PBE+D3 run on brucite (Mg(OH)2) finished: highest zone-centre mode frequency (LO/TO splitting included) = 3744 cm-1
optB86b-vdW run on WTe2 (Pmn21) (remark: the same as without the splitting, since it is a metal in optB86b-vdW) finished: highest zone-centre mode frequency (LO/TO splitting included) = 232 cm-1